Simulation summary

According to DFT-r2SCAN, Co substituting for Si at the coincidence interface of B20 CoSi(001) with Ti(0001) (substituting on the most open Si site, one antisite atom per 1.15 nm², matched at 6:15 surface cells, rotated by 0°, Ti strained by 3.4% and -0.5%) (remark: not checked against measurements; an idealized interface, with no sites tried inside the Ti; the partner has distorted; a lower structure may exist; the host has moments that may be an artifact; the interface was relaxed in a higher electronic state) has a segregation energy from a substitutional site in bulk CoSi (negative if bound) of -0.68 eV.
According to DFT-r2SCAN, S substituting for Si at the B20 CoSi(001)/O-terminated α-quartz SiO₂(0001) coincidence interface (Si replaced by a solute atom 1.3 Å from the interface, coverage one solute per 1.54 nm², 8 and 7 surface cells matched, relative rotation 0°, SiO₂ strained 2.9% and 1.8%) (remark: not checked against measurements; an idealized interface, with no sites tried inside the SiO2; the partner has distorted; the host has moments that may be an artifact; the interface was relaxed in a higher electronic state) has a segregation energy from a substitutional site in bulk CoSi (negative if bound) of -2.21 eV.
According to r2SCAN+rVV10, S substituting for Si at the coincidence interface of B20 CoSi(001) with two sheets of graphene (substituting on the most compressed Si site, one solute atom per 0.77 nm², matched at 4:15 surface cells, rotated by 15°, graphene strained by 0.8% and -3%) (remark: not checked against measurements; an idealized interface, with no sites tried inside the graphene; may not be fully relaxed; the host has moments that may be an artifact; the interface was relaxed in a higher electronic state) has a segregation energy from a substitutional site in bulk CoSi (negative if bound) of -0.27 eV.
At the DFT-r2SCAN level, Sb substituting for Si at the coincidence interface of B20 CoSi(001) with Ta-terminated WC-type TaN(0001) (Si replaced by a solute atom 1.5 Å from the interface, coverage one solute per 1.54 nm², 8 and 21 surface cells matched, relative rotation 0°, TaN strained -0.5% and -1.5%) (remark: not checked against measurements; an idealized interface, with no sites tried inside the TaN; the host has moments that may be an artifact; the interface was relaxed in a higher electronic state) shows a segregation energy from a substitutional site in bulk CoSi (negative if bound) of -1.09 eV.
According to DFT-r2SCAN, C substituting for Si at the coincidence interface of B20 CoSi(001) with Ti-terminated TiN(111) (substituting for Si 0.5 Å from the interface plane, one solute atom per 1.15 nm², matched at 6:15 surface cells, rotated by 0°, TiN strained by 1.5% and -2.4%) (remark: not checked against measurements; an idealized interface, with no sites tried inside the TiN; may not be fully relaxed; the host has moments that may be an artifact; the interface was relaxed in a higher electronic state; the solute relaxes over 1 Å off that site) has a segregation energy from a substitutional site in bulk CoSi (negative if bound) of -2.06 eV.